{"formula": "BaPd2Ga2", "sg": "I4/mmm", "xc": "r2SCAN meta-GGA", "volume [Å³/atom]": 22.1}
{"formula": "ThRh", "sg": "Pm-3m", "xc": "r2SCAN+rVV10", "volume [Å³/atom]": 22.2}
{"formula": "MgRhCu4", "sg": "Cmmm", "xc": "DFT (PBE)", "volume [Å³/atom]": 13.1}
{"formula": "ThS2Cl2", "sg": "C2/m", "xc": "HSE06+D3", "volume [Å³/atom]": 26.9}